We ran r²SCAN+rVV10 on C9H7NOS2 [P21/c] and found that its carbon 2p occupation number per atom is 2.7, its band center ε_2p − E_VBM of occupied C states is -4.99 eV, its hydrogen 1s occupation number per atom is 0.7, its band center ε_1s − E_VBM of occupied H states is -5.72 eV, its oxygen 2p occupation number per atom is 4.6 and its band center ε_2p − E_VBM of occupied O states is -3.84 eV.